DFT results

Calculations on intermetallic YZrRh2 (Amm2) with r2SCAN meta-GGA yield an enthalpy of formation of -0.79 eV atom⁻¹.
With r2SCAN meta-GGA, we obtain for intermetallic LiMgRhSn (F-43m) an enthalpy of formation of -0.55 eV atom⁻¹.
With r2SCAN+rVV10, we obtain for ZrSn2Se4 (zirconium tin selenide) (Pbam) an enthalpy of formation of -0.91 eV atom⁻¹.
Calculations on RhPt3Si2 (rhodium platinum silicide) (P-4m2) with r2SCAN meta-GGA yield an enthalpy of formation of -0.85 eV atom⁻¹.
With r2SCANh, we obtain for Ba9As2Se6 (Cmcm) an enthalpy of formation of -2.10 eV atom⁻¹.
With HSE06 hybrid DFT, we obtain for BiGaO4 (bismuth gallium oxide) (Cmmm) an enthalpy of formation of -1.17 eV atom⁻¹.
Calculations on Pt2ZnAl2Si (I-42d) with r2SCAN meta-GGA yield an enthalpy of formation of -0.75 eV atom⁻¹.
With r2SCAN meta-GGA, we obtain for TaNiPt (Ama2) an enthalpy of formation of -0.59 eV atom⁻¹.
With r2SCAN+rVV10, we obtain for BaTaO3 (barium tantalum oxide) (Pm-3m) an enthalpy of formation of -3.22 eV atom⁻¹.
With r2SCAN+rVV10, we obtain for KTb2I7 (C2/m) an enthalpy of formation of -1.57 eV atom⁻¹.
Calculations on Ni2Cu3Zn4Sn (R3m) with HSE06 hybrid DFT yield an enthalpy of formation of -0.14 eV atom⁻¹.
With r2SCAN meta-GGA, we obtain for NiPd2Ag2Al2 (I4/mmm) an enthalpy of formation of -0.55 eV atom⁻¹.
Calculations on YLi2SiN3 (C2/m) with r2SCAN meta-GGA yield an enthalpy of formation of -1.20 eV atom⁻¹.
With r2SCAN meta-GGA, we obtain for Mg3WO6 (R3) an enthalpy of formation of -2.76 eV atom⁻¹.
Calculations on CuCr2N3 (copper chromium nitride) (R-3m) with r2SCAN meta-GGA yield an enthalpy of formation of -0.32 eV atom⁻¹.
With r2SCAN meta-GGA, we obtain for Ti3Cu2Ag (P4/nmm) an enthalpy of formation of -0.05 eV atom⁻¹.
Calculations on CsCl-type ruthenium monosilicide with r2SCAN meta-GGA yield an enthalpy of formation of -0.64 eV atom⁻¹. In the lab, RuSi (phase not stated) shows a formation enthalpy of -67 kJ/mol, or -0.347 eV/atom (298 K).
With r2SCAN+rVV10, we obtain for Rb2C10Te3 (P2/m) an enthalpy of formation of -0.24 eV atom⁻¹.
With r2SCAN meta-GGA, we obtain for intermetallic W16Mo15Ru (Cm) an enthalpy of formation of 0.03 eV atom⁻¹.
With r2SCANh, we obtain for sulvanite Cu3VS4 (P-43m) an enthalpy of formation of -0.75 eV atom⁻¹.
Calculations on CuAlTe2 (copper aluminium ditelluride) (Pmc21) with HSE06 hybrid DFT yield an enthalpy of formation of -0.50 eV atom⁻¹.
Calculations on intermetallic Ta4Co3Au2 (I4/mmm) with r2SCAN meta-GGA yield an enthalpy of formation of -0.14 eV atom⁻¹.
Calculations on ThSn2O4 (thorium tin oxide) (I4/mmm) with r2SCAN+rVV10 yield an enthalpy of formation of -2.61 eV atom⁻¹.
Calculations on SrIn2P2 (strontium indium phosphide) (P63/mmc) with r2SCAN+rVV10 yield an enthalpy of formation of -0.78 eV atom⁻¹.
Calculations on Na11Nb4O16 (sodium niobium oxide) (C2/m) with r2SCAN meta-GGA yield an enthalpy of formation of -2.37 eV atom⁻¹.
Calculations on ZrGa2Si (zirconium gallium silicide) (Cmcm) with r2SCAN meta-GGA yield an enthalpy of formation of -0.43 eV atom⁻¹.
Calculations on intermetallic TaNi13Pd2Al4 (P4/mmm) with r2SCAN meta-GGA yield an enthalpy of formation of -0.43 eV atom⁻¹.
With r2SCAN meta-GGA, we obtain for Cr3B5 (P-62m) an enthalpy of formation of -0.29 eV atom⁻¹.
Calculations on Ca2PN3 (Cmce) with r2SCAN meta-GGA yield an enthalpy of formation of -1.33 eV atom⁻¹.
Calculations on Zn3Au4Cu4Pt20Ni11 (Cmmm) with r2SCAN meta-GGA yield an enthalpy of formation of -0.18 eV atom⁻¹.
Calculations on Ni6W4Nb2P11S2 (R3m) (no spin) with r2SCAN meta-GGA yield an enthalpy of formation of -0.63 eV atom⁻¹.
Calculations on AgMg3GaTe5 (silver magnesium gallium telluride) (C2221) with r2SCAN+rVV10 yield an enthalpy of formation of -0.72 eV atom⁻¹.